First-principles data

Formula & Case & Theory & Remark & Result \\
\hline
Pca2₁ HfO₂ with 6.25% Te on the cation sites & stress-free, one quasi-random Hf30Te2O64 cell, single domain, axis 1 the long one and 3 along the polarization as counted from fluorite & r2SCAN+rVV10 & not checked against measurements & elastic stiffness coefficient c44 (Voigt notation) 97 GPa; elastic stiffness coefficient c55 (Voigt notation) 98 GPa; elastic stiffness coefficient c66 (Voigt notation) 132 GPa \\
amorphous InGaZnO4 (cooled at 270 K/ps) & O atom (bonded to 1 In, 1 Ga and 1 Zn; 3.12 Å from the defect) at an O vacancy holding one H (charge +1; as H on metal; the missing O was bonded to 2 In and 2 Zn; nearest metals Zn at 2.0 Å, Zn at 2.0 Å, In at 2.1 Å, Zn at 3.2 Å and Ga at 3.3 Å) & r²SCAN & such values missed their lab check; a learned potential made the glass; includes a lasting rearrangement of the glass & electric quadrupole coupling constant C_Q of the O-17 nucleus 4.72 MHz; electric-field-gradient (EFG) asymmetry η 0.27 \\
amorphous SiO₂ with 4.1 OH/nm² & band of the Si-O stretch of O bonded to two Si (mixed with the O-Si stretch of SiH3 bonded to O; one mode per cell) at the reacting site after the step O-H* + SiH3(NiPr2) → O-SiH3* + HNiPr2, 1.5 nm² cell & PBEsol & not checked against measurements; one small patch, and a learned potential made the glass; the product may have lower forms; rough, from few k-points & IR intensity per cell summed over both in-plane directions 380 km/mol \\
bare Ru(0001) surface & reaction W(CO)5* → W(CO)4* + CO* (further dissociation; following W(CO)6 → W(CO)5* + CO*; the grafted W is bonded to four Ru of the surface), 1.01 nm² cell & transition-state theory on rev-vdW-DF2//r2SCAN+rVV10 & not checked against measurements; the saddle may be that of another motion & lg(k/s⁻¹), intermediate → TS, at 100 °C 8.5; lg(k/s⁻¹), intermediate → TS, at 200 °C 9.5; lg(k/s⁻¹), intermediate → TS, at 300 °C 10.1; lg(k/s⁻¹), intermediate → TS, at 400 °C 10.6 \\